| compound | space group | case | method | remark | result |
|---|---|---|---|---|---|
| Y₂CuSe | Cmcm | (1 0 0) face, 3.9 Å thick film | r2SCAN | - | density of states within about 0.2 eV of the Fermi energy 1.035 states/eV per atom |
| SnGe2SiSe8 | P-4 | Te substituting for Se (next to 1 Ge and 1 Si), 1 in 16 | HSE06 | - | calculated widest DOS gap near the Fermi level EF 2.481 eV; calculated occupied-unoccupied gap 2.481 eV |
| PdNi₂Ge₂ | Pm | (0 1 0) face, 12.9 Å thick film | vdW-DF3-opt2 | - | calculated band gap 0.00 eV |
| ScSiGeTaO₈ | I4̄m2 | - | LDA | doubtful: it includes the strain energy of another functional's geometry | formation energy per atom -2.99 eV/atom |